{"compound": "Cu(111) (clean surface)", "system": "reaction Hf(NMe2)4 → Hf(NMe2)3* + NMe2* (Hf(NMe2)4 = tetrakis(dimethylamido)hafnium) at a full inhibitor layer of methanethiol (bound by MeSH → CH3S* + ½ H2; 6.1 per nm²), slab cell with a surface area of 1.48 nm²", "method": "optB88-vdW//r2SCAN+rVV10", "remark": "not checked against measurements; a surface atom is drawn up, over an unknown barrier; an unconfirmed saddle", "transition-state energy (relative to the separated reactants) [eV]": 1.13, "activation barrier (from the adsorbed state) [eV]": 2.01}
{"compound": "the aqueous cleavage of the In-O bond of In(OH)2(H2O)-OGa(OH)2(H2O) (a cluster model of an oxide of In, Ga, Zn or Sn, such as IGZO or ITO) by HF", "system": "3 further explicit waters, etchant at 1 mol/L, a path on which the metal first binds the new group", "method": "LC-ωPBE-D3(BJ)/SMD//B3LYP-D4", "remark": "this method missed its lab check; the change with temperature is unreliable; the metal has fewer neighbors than in many solids, so may react far more easily than its film; the metal may hold too few waters; ωB97M-V's barriers on metals are below measured ones; forms with a further bridge, which can be much lower, were left out", "log10 of the Eyring rate per bond in s⁻¹ (80 °C, 1 mol/L of etchant)": 7.0}